dissociative ionization of gaseous SiFCl<sub>2</sub>Br into SiFCl<sub>2</sub> + Br⁺ + 2 e⁻ by electron impact; CCSD(T)//ωB97X-D3(BJ) (remark: not checked against measurements); 0 K thermochemical limit for the reaction: 15.71 eV
SiClN(C(CH3)(NCH3))(CH3) adsorbed on Si-terminated IrSi(011) (axes b < a < c); RPBE//rev-vdW-DF2 (remark: the same calculation in rev-vdW-DF2 missed its lab check); formation energy w.r.t. CH<sub>4</sub>(g), NH<sub>3</sub>(g), SiH<sub>4</sub>(g), HCl(g) and H<sub>2</sub>(g): 2.59 eV
Zr [P6<sub>3</sub>/mmc, #194], glide on (10-10) with slip vector 1/3[-12-10], under 3% tensile strain along the plane's normal, counting the work against that constant stress; DFT-r2SCAN (remark: not checked against measurements); γ<sub>us</sub> (normal relaxation only): 181 mJ/m²; fraction of the full slip at which the generalized stacking fault energy peaks, relaxed only along the normal: 0.33; ideal shear strength (atoms relaxed only normal to the slip plane): 2.35 GPa
subsurface H interstitial in Al<sub>3</sub>Sc(111) (Al/Sc termination), 1.1 H atoms/nm², most stable site up to 2.15 Å deep; rev-vdW-DF2; H height above the topmost atoms of the clean surface: -1.28 Å; r(H–nearest Al): 1.86 Å; r(H–nearest Sc): 2.06 Å; Bader net atomic charge Q(H): -0.93 e
O vacancy close to the interface of polar 4H-SiC surfaces with nitrided SiO<sub>2</sub>, 3.0 Å into the amorphous SiO2 from interface 1, the Si face, (0001), of 4H-SiC against nitrided SiO2, at a site bonded to 2 Si; TASK (remark: one site in one model; a metastable level in HSE06; the same calculation in HSE06 missed its lab check); E(+1/0) − E<sub>V</sub> in terms of the 4H-SiC valence band edge: 0.01 eV
bulk cubic P-43m HfO2; LDA on r²SCAN+rVV10 geometries (remark: not checked against measurements); energy with respect to the bulk monoclinic (P21/c) phase: 127.7 meV per cation
C<sub>6</sub>H<sub>6</sub>(ad) → cyclo-CCHCHCHCHCH(ad) + H(ad) on molybdenum (111); harmonic transition-state theory on RPBE//rev-vdW-DF2; log10 of the forward rate constant in s⁻¹ at 200 °C: 3.7; log10 of the forward rate constant in s⁻¹ at 300 °C: 5.5; log10 of the forward rate constant in s⁻¹ at 400 °C: 6.7; log10 of the reverse rate coefficient in s⁻¹ per surface site at 300 °C, for unit coverages of the reacting species: 5.8; log10 of the reaction probability per gas-surface collision at 300 °C: -6.9
aqueous [NbO(C6H5O2)(OH)2(H2O)], distorted octahedral, singlet, ligand bound by 1 phenolic O and 1 phenolic OH, protonated at coordinated phenolic O; ligand, in any protonation state: catecholate; B3LYP-D4/C-PCM with no outer waters; bond length from Nb to the ligand's phenolic O: 2.006 Å; bond length from Nb to the ligand's phenolic OH: 2.474 Å; r(Nb-oxo): 1.736 Å; Nb–O(hydroxide) bond distance: 1.951 Å; length of the Nb–O(aqua) bond: 2.292 Å